Simulation summary

[r²SCAN+rVV10] ZnSiN2(100) deposited on SiB3(110): interface separation energy = 2.76 J/m^2, shortest interfacial contact distance = 1.50 Å, dipole potential step across the interface = 0.140 eV
[r²SCAN+rVV10] W(110) coating on ZrO2-terminated cubic perovskite-structured BaZrO3(001) (remark: this method failed a lab check: a work of adhesion's change between two substrates): work of interfacial separation per unit area = 1.66 J/m^2, W_adh (upper limit 2 × metal surface energy) = 1.66 J/m^2, wetting angle = 125 degrees
[r²SCAN+rVV10] Ni3Se2(10-11) deposited on HoS(100): interface separation energy = 1.51 J/m^2, shortest interfacial contact distance = 2.36 Å, contact potential difference Φ(Ni3Se2) − Φ(HoS) = 2.31 eV
[r²SCAN+rVV10] CaP(10-10) deposited on SiSe2(110): interface separation energy = 0.479 J/m^2, shortest interfacial contact distance = 2.93 Å, dipole potential step across the interface = -0.779 eV
[r²SCAN+rVV10] YH2(111) deposited on Bi2GeTe4(0001) (remark: this method failed a lab check: work of separation): interface separation energy = 1.00 J/m^2
[r²SCAN+rVV10] Pnma GeSe(100) on P-3m1 TiS2(0001): interface separation energy = 0.398 J/m^2, shortest interfacial contact distance = 3.22 Å, dipole potential step across the interface = -1.01 eV
[r²SCAN+rVV10] CdZnTe2(100) [zincblende (110)] deposited on SnTe(110): interface separation energy = 0.621 J/m^2, shortest interfacial contact distance = 2.88 Å, dipole potential step across the interface = 0.175 eV
[r²SCAN+rVV10] PaN(100) deposited on Al(100): interface separation energy = 2.14 J/m^2, shortest interfacial contact distance = 1.99 Å, contact potential difference Φ(PaN) − Φ(Al) = -1.66 eV
[r²SCAN+rVV10] Fm-3m Cu(110) on Ia-3 Lu2O3(110) (remark: this method failed a lab check: work of separation): interface separation energy = 1.80 J/m^2
[r²SCAN+rVV10] TaIrTe4(001) deposited on TaP(101): interface separation energy = 0.686 J/m^2, shortest interfacial contact distance = 2.71 Å, contact potential difference Φ(TaIrTe4) − Φ(TaP) = -0.109 eV
[r²SCAN+rVV10] SnSe2(0001) deposited on GaPO4(0001): interface separation energy = 0.323 J/m^2, shortest interfacial contact distance = 2.61 Å, dipole potential step across the interface = -1.19 eV
[r²SCAN+rVV10] YGa2(0001) deposited on Cu(111): interface separation energy = 2.57 J/m^2, shortest interfacial contact distance = 2.55 Å, contact potential difference Φ(YGa2) − Φ(Cu) = -0.950 eV
[r²SCAN+rVV10] MgSiAs2(100) deposited on CuInSe2(103): interface separation energy = 0.984 J/m^2, shortest interfacial contact distance = 2.30 Å, dipole potential step across the interface = 0.0294 eV
[r²SCAN+rVV10] Hf(0001) deposited on KNO3(11-20) (remark: this method failed a lab check: work of separation): interface separation energy = 6.37 J/m^2
[r²SCAN+rVV10] P63/mmc Co(0001) on P-3m1 Ge2Sb2Te5(0001) (remark: this method failed a lab check: work of separation): interface separation energy = 1.32 J/m^2
[r²SCAN+rVV10] hexagonal Co(10-10) deposited on ScAl3(100): interface separation energy = 3.61 J/m^2, shortest interfacial contact distance = 2.31 Å, contact potential difference Φ(Co) − Φ(ScAl3) = 0.434 eV
[r²SCAN+rVV10] Fe(100) deposited on WN(10-12): interface separation energy = 4.93 J/m^2, shortest interfacial contact distance = 2.21 Å, contact potential difference Φ(Fe) − Φ(WN) = -0.545 eV
[r²SCAN+rVV10] Pr2O2S(0001) deposited on MgO(100): interface separation energy = 0.714 J/m^2, shortest interfacial contact distance = 2.15 Å, dipole potential step across the interface = 0.134 eV
[r²SCAN+rVV10] CuAl2(101) deposited on RbCl(100) (remark: this method failed a lab check: work of separation): interface separation energy = 0.274 J/m^2
[r²SCAN+rVV10] Pm-3m YB6(111) on P-3m1 HfTe2(0001): interface separation energy = 0.454 J/m^2, shortest interfacial contact distance = 2.95 Å, contact potential difference Φ(YB6) − Φ(HfTe2) = -0.907 eV
[r²SCAN+rVV10] Sn(100) deposited on cubic La(111): interface separation energy = 2.22 J/m^2, shortest interfacial contact distance = 3.06 Å, contact potential difference Φ(Sn) − Φ(La) = 0.704 eV
[r²SCAN+rVV10] Cu3Al(001) deposited on CuAl2(110): interface separation energy = 2.81 J/m^2, shortest interfacial contact distance = 2.42 Å, contact potential difference Φ(Cu3Al) − Φ(CuAl2) = 0.232 eV
[r²SCAN+rVV10] TiAl(101) deposited on Bi2MgO6(100), fit 2 (remark: this method failed a lab check: work of separation): interface separation energy = 5.89 J/m^2
[r²SCAN+rVV10] CaWO4(001) deposited on TiO2(112) [I41/amd]: interface separation energy = 1.49 J/m^2, shortest interfacial contact distance = 2.17 Å, dipole potential step across the interface = -0.795 eV